Relaxed structures from a DFT study of Cr on Si's site at the C core of the Lomer edge dislocation in SiC (F-43m)

They can include metastable forms and reference structures, such as a clean host or a free molecule. Learned potentials proposed many of the starting structures, and made any amorphous part.

The defect in the dipole's cell (C280CrSi279, charge +2, net moment 0.1 μB), relaxed in r2SCAN:
560
Lattice="15.3561 -15.482 -1.5404 15.3562 15.482 1.5401 0 0 12.3218" pbc="T T T"
Si 15.316 -13.82 0
C 13.914 -12.654 -0.001
C 16.968 -12.726 -0.001
Si 15.749 -9.398 -0.001
Si 18.83 -9.443 -0.001
Si 12.739 -9.321 0
Si 9.729 -9.208 0
C 20.433 -8.355 -0.001
C 14.277 -8.266 -0.001
C 17.314 -8.306 -0.001
C 8.184 -8.198 0
C 11.27 -8.208 -0.001
Si 6.649 -5.163 0
Si 9.728 -5.162 0
Si 12.737 -5.072 -0.001
Si 15.733 -4.991 -0.001
Si 18.825 -4.953 -0.002
Si 21.973 -4.886 -0.002
Si 25.124 -4.882 -0.001
C 8.187 -4.177 0
C 5.177 -4.058 0.001
C 11.199 -4.058 -0.001
C 14.167 -3.903 0
C 17.217 -3.861 -0.002
C 20.346 -3.797 -0.003
C 26.75 -3.79 0
C 23.548 -3.696 -0.002
Si 7.038 -1.04 0
Si 9.34 -1.041 0
Si 4.183 -0.675 0
Si 12.195 -0.675 -0.001
Si 1.13 -0.581 0
Si 15.242 -0.586 0.006
Si 18.39 -0.549 -0.009
Si 28.735 -0.516 0
Si 21.567 -0.379 -0.005
Si 25.54 -0.367 0
C 15.068 -14.905 1.54
Si 14.075 -11.565 1.54
Si 17.126 -11.632 1.54
C 18.761 -10.562 1.539
C 15.664 -10.491 1.539
C 12.676 -10.376 1.539
Si 8.187 -7.184 1.54
Si 11.275 -7.187 1.54
Si 14.289 -7.197 1.539
Si 17.327 -7.194 1.539
Si 20.438 -7.207 1.539
Si 23.546 -7.21 1.539
C 6.638 -6.179 1.54
C 9.734 -6.177 1.54
C 12.78 -6.117 1.539
C 15.789 -6.082 1.539
C 18.869 -6.077 1.539
C 21.992 -6.039 1.539
Si 8.189 -3.175 1.54
Si 5.252 -3.017 1.541
Si 11.127 -3.017 1.539
Si 14.04 -2.823 1.54
Si 17.104 -2.767 1.539
Si 20.272 -2.682 1.538
Si 26.834 -2.668 1.54
Si 23.553 -2.545 1.539
C 6.772 -2.048 1.541
C 9.606 -2.049 1.54
C 3.932 -1.755 1.54
C 12.448 -1.755 1.539
C 15.471 -1.667 1.542
C 18.574 -1.626 1.537
C 28.53 -1.61 1.54
C 21.78 -1.488 1.538
C 25.318 -1.481 1.54
Si 6.239 1.438 1.54
Si 10.131 1.436 1.539
Si 3.053 1.6 1.54
Si 13.312 1.606 1.539
Cr 16.365 1.633 1.541
Si 19.458 1.706 1.536
Si 27.648 1.756 1.54
Si 22.252 2.075 1.539
Si 24.83 2.083 1.54
C 8.189 2.409 1.54
C 4.781 2.655 1.54
C 11.587 2.66 1.539
C 14.717 2.809 1.533
C 20.685 3.035 1.541
C 26.382 3.047 1.54
C 23.535 3.319 1.54
Si 6.623 5.945 1.539
Si 9.751 5.947 1.539
Si 12.896 6.047 1.539
Si 15.977 6.092 1.541
Si 18.985 6.159 1.543
Si 21.998 6.27 1.54
C 8.188 7.11 1.539
C 11.297 7.132 1.54
C 14.414 7.179 1.54
C 17.451 7.217 1.541
C 20.454 7.268 1.541
Si 18.996 10.41 1.541
Si 12.911 10.535 1.54
Si 15.999 10.494 1.541
C 14.517 11.624 1.541
C 17.567 11.578 1.541
C 17.795 2.791 1.56
Si 15.317 -13.82 3.08
C 13.915 -12.654 3.08
C 16.969 -12.726 3.08
Si 15.75 -9.398 3.079
Si 18.83 -9.443 3.079
Si 12.739 -9.321 3.08
Si 9.73 -9.209 3.08
C 20.434 -8.355 3.079
C 14.277 -8.266 3.079
C 17.315 -8.306 3.079
C 8.185 -8.197 3.079
C 11.271 -8.208 3.08
Si 6.649 -5.163 3.08
Si 9.728 -5.162 3.08
Si 12.737 -5.072 3.08
Si 15.734 -4.991 3.079
Si 18.826 -4.954 3.079
Si 21.973 -4.886 3.08
Si 25.124 -4.882 3.08
C 8.187 -4.178 3.08
C 5.177 -4.058 3.081
C 11.2 -4.058 3.079
C 14.168 -3.903 3.079
C 17.218 -3.861 3.079
C 20.347 -3.797 3.08
C 26.75 -3.79 3.08
C 23.548 -3.696 3.08
Si 7.039 -1.04 3.081
Si 9.341 -1.041 3.08
Si 4.183 -0.675 3.081
Si 12.197 -0.675 3.078
Si 1.13 -0.581 3.081
Si 15.24 -0.571 3.064
Si 18.396 -0.552 3.085
Si 28.735 -0.516 3.081
Si 21.569 -0.38 3.081
Si 25.54 -0.367 3.08
C 5.902 0.379 3.08
C 10.479 0.379 3.079
C 2.801 0.517 3.08
C 13.582 0.523 3.077
C 16.727 0.573 3.096
C 19.773 0.66 3.083
C 27.326 0.673 3.08
C 22.728 1.064 3.08
C 24.362 1.067 3.08
Si 8.187 3.579 3.08
Si 4.91 3.762 3.08
Si 11.46 3.766 3.082
Si 14.588 3.872 3.093
Si 17.629 3.925 3.109
Si 20.602 4.091 3.082
Si 26.478 4.098 3.08
Si 23.541 4.284 3.081
C 6.598 4.782 3.08
C 9.777 4.784 3.08
C 12.96 4.931 3.084
C 16.055 4.999 3.084
C 19.042 5.095 3.078
C 22.005 5.263 3.079
C 25.071 5.268 3.08
Si 11.295 8.281 3.08
Si 14.403 8.293 3.081
Si 17.441 8.287 3.082
Si 20.456 8.293 3.08
C 9.744 9.446 3.08
C 12.864 9.409 3.08
C 15.943 9.401 3.081
C 18.951 9.363 3.081
Si 14.637 12.724 3.081
Si 17.693 12.662 3.081
C 16.269 13.815 3.08
C 15.068 -14.905 4.62
Si 14.076 -11.566 4.62
Si 17.127 -11.632 4.62
C 18.761 -10.562 4.62
C 15.665 -10.491 4.62
C 12.677 -10.376 4.62
Si 8.188 -7.184 4.62
Si 11.275 -7.186 4.62
Si 14.29 -7.197 4.619
Si 17.327 -7.194 4.619
Si 20.438 -7.207 4.62
Si 23.546 -7.21 4.62
C 6.639 -6.179 4.62
C 9.735 -6.177 4.62
C 12.781 -6.117 4.619
C 15.789 -6.082 4.619
C 18.869 -6.077 4.62
C 21.992 -6.039 4.62
Si 8.189 -3.175 4.621
Si 5.252 -3.017 4.621
Si 11.127 -3.016 4.619
Si 14.043 -2.814 4.613
Si 17.104 -2.764 4.619
Si 20.27 -2.68 4.623
Si 26.834 -2.667 4.621
Si 23.552 -2.543 4.621
C 6.772 -2.048 4.621
C 9.606 -2.049 4.621
C 3.932 -1.755 4.621
C 12.448 -1.753 4.618
C 15.476 -1.651 4.611
C 18.573 -1.626 4.626
C 28.53 -1.61 4.621
C 21.779 -1.486 4.621
C 25.318 -1.481 4.62
Si 6.24 1.438 4.621
Si 10.136 1.437 4.621
Si 3.054 1.6 4.621
Si 13.32 1.603 4.623
Si 16.405 1.681 4.644
Si 19.442 1.751 4.623
Si 27.65 1.756 4.621
Si 22.256 2.08 4.621
Si 24.833 2.082 4.621
C 8.19 2.409 4.62
C 4.782 2.655 4.62
C 11.595 2.656 4.619
C 14.758 2.762 4.621
C 17.815 2.827 4.625
C 20.699 3.042 4.621
C 26.385 3.046 4.62
C 23.542 3.32 4.621
Si 6.624 5.945 4.62
Si 9.752 5.947 4.621
Si 12.897 6.048 4.625
Si 15.977 6.094 4.626
Si 18.988 6.161 4.622
Si 22 6.271 4.62
C 8.189 7.109 4.62
C 11.297 7.132 4.622
C 14.414 7.181 4.622
C 17.452 7.218 4.621
C 20.457 7.27 4.619
Si 18.996 10.41 4.621
Si 12.911 10.535 4.621
Si 15.999 10.494 4.621
C 14.518 11.624 4.621
C 17.568 11.578 4.621
Si 15.317 -13.82 6.161
C 13.915 -12.654 6.16
C 16.969 -12.726 6.16
Si 15.75 -9.398 6.16
Si 18.83 -9.443 6.16
Si 12.74 -9.32 6.161
Si 9.731 -9.208 6.161
C 20.434 -8.355 6.16
C 14.278 -8.266 6.16
C 17.315 -8.306 6.16
C 8.187 -8.196 6.161
C 11.272 -8.207 6.16
Si 6.649 -5.164 6.161
Si 9.728 -5.162 6.16
Si 12.739 -5.069 6.157
Si 15.734 -4.989 6.159
Si 18.824 -4.952 6.16
Si 21.971 -4.885 6.161
Si 25.123 -4.881 6.16
C 8.187 -4.178 6.161
C 5.177 -4.059 6.161
C 11.2 -4.057 6.159
C 14.17 -3.897 6.155
C 17.216 -3.86 6.159
C 20.345 -3.796 6.162
C 26.749 -3.79 6.161
C 23.547 -3.695 6.161
Si 7.038 -1.04 6.161
Si 9.339 -1.041 6.161
Si 4.183 -0.675 6.161
Si 12.194 -0.675 6.161
Si 1.13 -0.581 6.161
Si 15.244 -0.577 6.163
Si 18.36 -0.522 6.161
Si 28.735 -0.516 6.161
Si 21.555 -0.371 6.16
Si 25.539 -0.367 6.161
C 5.902 0.379 6.161
C 10.476 0.378 6.16
C 2.801 0.517 6.161
C 13.574 0.519 6.16
C 16.662 0.577 6.163
C 19.76 0.67 6.16
C 27.327 0.673 6.161
C 22.726 1.065 6.16
C 24.361 1.067 6.161
Si 8.188 3.579 6.16
Si 4.91 3.762 6.16
Si 11.465 3.764 6.161
Si 14.601 3.858 6.165
Si 17.653 3.923 6.17
Si 20.609 4.096 6.161
Si 26.479 4.098 6.161
Si 23.544 4.285 6.161
C 6.598 4.782 6.16
C 9.779 4.783 6.16
C 12.969 4.924 6.161
C 16.064 4.994 6.162
C 19.053 5.105 6.161
C 22.012 5.267 6.161
C 25.074 5.269 6.161
Si 11.295 8.281 6.162
Si 14.404 8.294 6.162
Si 17.442 8.288 6.162
Si 20.457 8.293 6.16
C 9.744 9.446 6.161
C 12.864 9.41 6.161
C 15.944 9.402 6.162
C 18.952 9.363 6.161
Si 14.637 12.724 6.161
Si 17.693 12.662 6.161
C 16.269 13.815 6.161
C 15.068 -14.905 7.701
Si 14.076 -11.566 7.701
Si 17.126 -11.632 7.7
C 18.761 -10.562 7.7
C 15.665 -10.491 7.7
C 12.677 -10.376 7.7
Si 8.188 -7.185 7.702
Si 11.276 -7.185 7.7
Si 14.29 -7.196 7.7
Si 17.327 -7.194 7.7
Si 20.437 -7.206 7.7
Si 23.546 -7.21 7.7
C 6.638 -6.18 7.703
C 9.735 -6.176 7.701
C 12.782 -6.115 7.699
C 15.789 -6.081 7.699
C 18.868 -6.076 7.7
C 21.991 -6.039 7.7
Si 8.188 -3.175 7.701
Si 5.252 -3.018 7.702
Si 11.126 -3.017 7.7
Si 14.04 -2.819 7.7
Si 17.096 -2.761 7.699
Si 20.261 -2.672 7.7
Si 26.833 -2.667 7.701
Si 23.548 -2.541 7.7
C 6.771 -2.048 7.701
C 9.605 -2.049 7.701
C 3.932 -1.755 7.701
C 12.446 -1.755 7.7
C 15.465 -1.667 7.699
C 18.559 -1.614 7.7
C 28.53 -1.61 7.701
C 21.773 -1.483 7.7
C 25.317 -1.48 7.701
Si 6.24 1.438 7.701
Si 10.136 1.437 7.701
Si 3.054 1.6 7.701
Si 13.321 1.602 7.701
Si 16.411 1.669 7.703
Si 19.438 1.755 7.7
Si 27.65 1.756 7.701
Si 22.255 2.081 7.7
Si 24.833 2.082 7.701
C 8.189 2.409 7.7
C 4.782 2.655 7.7
C 11.594 2.656 7.7
C 14.76 2.759 7.7
C 17.814 2.829 7.701
C 20.7 3.044 7.701
C 26.385 3.046 7.701
C 23.543 3.32 7.701
Si 6.624 5.945 7.7
Si 9.753 5.946 7.7
Si 12.9 6.044 7.701
Si 15.98 6.09 7.702
Si 18.992 6.163 7.702
Si 22.002 6.273 7.701
C 8.189 7.109 7.7
C 11.299 7.131 7.701
C 14.417 7.18 7.701
C 17.454 7.217 7.702
C 20.46 7.273 7.701
Si 18.997 10.409 7.702
Si 12.911 10.536 7.701
Si 16 10.495 7.702
C 14.518 11.624 7.702
C 17.568 11.578 7.702
Si 15.317 -13.82 9.241
C 13.915 -12.654 9.241
C 16.969 -12.726 9.24
Si 15.749 -9.398 9.24
Si 18.83 -9.443 9.24
Si 12.739 -9.32 9.241
Si 9.73 -9.208 9.241
C 20.433 -8.355 9.24
C 14.277 -8.265 9.24
C 17.314 -8.305 9.24
C 8.185 -8.198 9.242
C 11.271 -8.207 9.241
Si 6.649 -5.163 9.243
Si 9.728 -5.162 9.242
Si 12.737 -5.07 9.241
Si 15.733 -4.99 9.24
Si 18.823 -4.952 9.239
Si 21.971 -4.885 9.239
Si 25.123 -4.881 9.24
C 8.187 -4.178 9.242
C 5.177 -4.058 9.242
C 11.199 -4.058 9.241
C 14.167 -3.902 9.241
C 17.216 -3.861 9.239
C 20.344 -3.796 9.238
C 26.749 -3.79 9.241
C 23.547 -3.695 9.24
Si 7.038 -1.04 9.241
Si 9.339 -1.041 9.241
Si 4.183 -0.675 9.242
Si 12.194 -0.675 9.24
Si 1.13 -0.581 9.242
Si 15.244 -0.579 9.239
Si 18.358 -0.521 9.238
Si 28.735 -0.516 9.241
Si 21.555 -0.371 9.239
Si 25.539 -0.367 9.241
C 5.902 0.379 9.241
C 10.476 0.378 9.241
C 2.801 0.517 9.241
C 13.574 0.518 9.241
C 16.661 0.576 9.239
C 19.759 0.67 9.24
C 27.327 0.673 9.241
C 22.726 1.065 9.24
C 24.361 1.066 9.241
Si 8.188 3.579 9.241
Si 4.91 3.762 9.241
Si 11.465 3.764 9.24
Si 14.603 3.857 9.237
Si 17.655 3.923 9.235
Si 20.609 4.096 9.241
Si 26.479 4.098 9.241
Si 23.544 4.285 9.241
C 6.598 4.782 9.241
C 9.779 4.783 9.241
C 12.969 4.924 9.24
C 16.065 4.994 9.241
C 19.054 5.106 9.242
C 22.012 5.267 9.242
C 25.074 5.269 9.241
Si 11.295 8.281 9.24
Si 14.404 8.293 9.24
Si 17.443 8.287 9.241
Si 20.456 8.291 9.244
C 9.744 9.447 9.24
C 12.864 9.41 9.241
C 15.944 9.401 9.242
C 18.953 9.363 9.242
Si 14.637 12.724 9.242
Si 17.693 12.662 9.242
C 16.269 13.815 9.242
C 15.068 -14.905 10.781
Si 14.075 -11.565 10.781
Si 17.126 -11.632 10.781
C 18.761 -10.562 10.78
C 15.664 -10.491 10.78
C 12.676 -10.376 10.781
Si 8.187 -7.184 10.782
Si 11.275 -7.186 10.781
Si 14.289 -7.197 10.78
Si 17.327 -7.194 10.78
Si 20.437 -7.206 10.78
Si 23.545 -7.209 10.78
C 6.637 -6.179 10.782
C 9.734 -6.177 10.781
C 12.78 -6.117 10.781
C 15.789 -6.082 10.78
C 18.869 -6.076 10.78
C 21.991 -6.039 10.78
Si 8.188 -3.175 10.782
Si 5.252 -3.017 10.782
Si 11.126 -3.016 10.781
Si 14.04 -2.819 10.782
Si 17.1 -2.765 10.778
Si 20.268 -2.679 10.777
Si 26.833 -2.667 10.781
Si 23.551 -2.543 10.779
C 6.771 -2.048 10.782
C 9.605 -2.049 10.781
C 3.931 -1.755 10.782
C 12.447 -1.754 10.782
C 15.468 -1.664 10.781
C 18.569 -1.625 10.773
C 28.53 -1.61 10.782
C 21.778 -1.487 10.778
C 25.318 -1.481 10.781
Si 6.24 1.438 10.781
Si 10.136 1.437 10.78
Si 3.054 1.6 10.782
Si 13.322 1.603 10.779
Si 16.414 1.677 10.766
Si 19.442 1.751 10.777
Si 27.65 1.756 10.781
Si 22.256 2.08 10.78
Si 24.833 2.082 10.781
C 8.19 2.409 10.781
C 4.782 2.655 10.781
C 11.595 2.656 10.781
C 14.76 2.762 10.78
C 17.816 2.83 10.777
C 20.7 3.042 10.781
C 26.385 3.046 10.781
C 23.542 3.32 10.781
Si 6.623 5.945 10.781
Si 9.752 5.947 10.78
Si 12.896 6.049 10.775
Si 15.978 6.094 10.776
Si 18.985 6.157 10.783
Si 22 6.27 10.783
C 8.188 7.109 10.781
C 11.297 7.133 10.779
C 14.415 7.181 10.78
C 17.453 7.217 10.783
C 20.455 7.267 10.786
Si 18.996 10.409 10.783
Si 12.911 10.535 10.781
Si 15.999 10.494 10.782
C 14.517 11.624 10.782
C 17.567 11.578 10.782
C 5.901 0.379 12.322
C 10.477 0.378 12.321
C 2.801 0.517 12.322
C 13.579 0.521 12.324
C 16.7 0.552 12.294
C 19.773 0.657 12.314
C 27.327 0.673 12.322
C 22.728 1.063 12.32
C 24.362 1.067 12.322
Si 8.187 3.579 12.321
Si 4.909 3.762 12.321
Si 11.46 3.766 12.318
Si 14.589 3.875 12.306
Si 17.624 3.917 12.297
Si 20.603 4.089 12.321
Si 26.478 4.098 12.321
Si 23.541 4.284 12.321
C 6.597 4.782 12.321
C 9.777 4.784 12.321
C 12.959 4.933 12.315
C 16.059 4.999 12.319
C 19.039 5.088 12.334
C 22.005 5.262 12.323
C 25.071 5.268 12.322
Si 11.295 8.281 12.32
Si 14.404 8.293 12.321
Si 17.441 8.287 12.323
Si 20.455 8.292 12.324
C 9.744 9.446 12.321
C 12.864 9.409 12.322
C 15.943 9.401 12.322
C 18.951 9.363 12.323
Si 14.637 12.724 12.322
Si 17.693 12.662 12.322
C 16.269 13.815 12.322
